Computed values

At the transition-state theory on r2SCAN+rVV10 level, (3-aminopropyl)triethoxysilane adsorbed on pristine (100) surface of TiN (surface cell area 1.16 nm², p = 10 Pa) (remark: not checked against measurements; crowded by its periodic images) shows a log10 θ_mol,eq (fractional, non-reactive) at 250 °C of 0.0. At the DD-PBE0 on HSE06 geometries level, a vacant indium site (Va_In) in c-In₂O₃ (charge -2, spin 1/2, on the In site with 6 O at a mean 2.19 Å, about C1 symmetry, nucleus: O with 4 In at 2.17 to 2.26 Å, 2.73 Å from the atom with the most spin) (remark: this charge is never the stable one) shows an isotropic hyperfine parameter a for ¹⁷O of -4.46 MHz, a ¹⁷O dipolar hyperfine coupling T (A∥ = a_iso + 2T) of -8.96 MHz, a CQ(¹⁷O) of 2.00 MHz and a ∫(ρ↑ − ρ↓) dV over the atom's Voronoi cell of 0.048 electrons. At the rev-vdW-DF2 level, a single Ag_Ru defect on a site 3.9 Å under the stepped (101̄5) surface of Ru shows a perpendicular height of silver measured from the outermost atoms of the clean surface of -3.85 angstrom, an Ag offset from the lattice site of 0.04 angstrom, a shortest d(Ag–Ru) of 2.69 angstrom, an atoms-in-molecules (AIM) charge of silver of -0.12 e and a maximum displacement of the host atoms of 0.12 angstrom. At the r2SCAN+rVV10 level, a slab model of the monoclinic ZrO₂ (1̄01) surface (P21/c, free-standing, 8 cation layers) (clean slab with optimized in-plane lattice vectors, areas as cleaved) (remark: this method missed its lab check) shows a cation interlayer relaxation Δd_1,2 vs. bulk (counted from the surface inward, top and bottom averaged) of -13.1 %, a cation interlayer relaxation Δd_2,3 vs. bulk (counted from the surface inward, top and bottom averaged) of -5.4 %, a cation interlayer relaxation Δd_3,4 vs. bulk (counted from the surface inward, top and bottom averaged) of 0.9 % and a cation interlayer relaxation Δd_4,5 vs. bulk (counted from the surface inward, top and bottom averaged) of -3.9 %. According to DFT-LDA, rock salt Al0.75Sc0.25N with Si on 6.25% of the cation sites and compensating vacancies on 2.08% of the cation sites (stress-free, one quasi-random Al32Sc12Si3N48 cell) (remark: not checked against measurements) has an a lattice parameter of 4.128 angstrom. According to HSE06 hybrid DFT, the tin-carbon pair (Sn_Si–C_O) in α-quartz SiO₂ (charge +1, spin 1/2, about C1 symmetry, nucleus: Si with 4 O at 1.59 to 1.70 Å, 2.93 Å from the atom with the most spin) (remark: this charge is never the stable one; the isotropic part lacks core polarization) has a ²⁹Si Fermi contact term of -23.2 MHz and an axial spin-dipolar term b of the ²⁹Si A-tensor (A∥ = a_iso + 2b) of -2.00 MHz. According to r2SCAN+rVV10, Sb/Co(0001) (single adatom) (remark: this method missed its lab check on barriers; the program warned about an electronic state) has a hopping barrier along the easiest diffusion direction of 0.063 eV. According to HSE06 hybrid DFT, vanadium incorporated on the indium sublattice in GaInZnO₄ (space group R3m) (remark: less sure for a partly filled d or f shell; the host's gap may be too narrow; this method missed its lab check) has a (+2/+1) double donor level above the valence band of 1.00 eV, a (+2/+1) double donor level below the conduction band of 2.04 eV, a (+1/0) donor level above the valence band of 1.92 eV and a (+1/0) donor level below the conduction band of 1.11 eV.